[r2SCAN] Ni₂Ag₃, film, in (100) orientation,, ca. 8 Å thick, outermost silver exchanged for gold (remark: doubtful): average DOS within approximately ±0.2 eV of the Fermi level = 0.762 states/eV per atom, spin polarization P close to the Fermi level = -60.10 %
[HSE03] (112̄0) rhombohedral Pb₅S₂Se₂Te surface in R3̄m, 4.3 Å thick: EA = 3.14 eV
[PBEsol] tetragonal HgSe in I4̄m2, Hᵢ⁰, in-plane strain: -0.75% biaxial, plane: (001), cell size: 32 atoms, μ_Se at the Se-rich limit: formation energy = 0.84 eV
[LDA] (101) tetragonal PdNi₂ surface in I4/mmm, 10.3 Å thick: net magnetization = 0.58 μB/atom